DFT results

With DFT-r2SCAN, we obtain for Ga₂PdLaGe (#5) a lattice constant a of 6.034 angstrom, a b lattice parameter of 10.74 angstrom, a c-axis lattice parameter of 4.228 angstrom, a density ρ of 7.766 g/cm^3, a mean nearest-neighbor separation of 2.680 angstrom and an average bond length from Ga to its 4 closest atoms of 2.553 angstrom.
Calculations on Pd on the Ni site (next to 2 Fe, 2 Mn and 8 Ni) in Ni₆FeMn (#123) (1 in 24) with DFT-PBEsol yield a lattice constant a of 3.517 angstrom, a c-axis lattice parameter of 7.037 angstrom, a ⟨d⟩ from the doped site to its 12 NNs of 2.532 angstrom and a change in cell volume per atom of 1.472 %.